Simulation summary

vacuum-separated HfO2 (101) slab containing 6 cation planes and constructed from the tetragonal structure (space group P42/nmc), indexed on a 3.6 × 3.6 × 5.2 Å cell, bare, doped with 1 Ta for Hf and 1 N for O per 45 Å² cell, dopants in the second cation layer / one-shot HSE06 on r2SCAN+rVV10 orbitals and geometries (remark: not checked against measurements; includes the doped film's leaving its phase) / solution energy (taking up monoclinic TaON and giving off monoclinic HfO2) -0.655 eV per Ta